{"compound": "In4Al2NSb3As2", "space_group": "Pm", "method": "PET-OMat-S (machine-learned potential)", "volume per atom [Å³ per atom]": 27.9}
{"compound": "LaAu4", "space_group": "I4/mmm", "method": "HSE12", "volume per atom [Å³ per atom]": 21.8}
{"compound": "ZrWGe2Si2", "space_group": "P4mm", "method": "MS-PBEl", "volume per atom [Å³ per atom]": 15.6}
{"compound": "KNa2As (potassium sodium arsenide)", "space_group": "Immm", "method": "PBEsol", "volume per atom [Å³ per atom]": 24.6}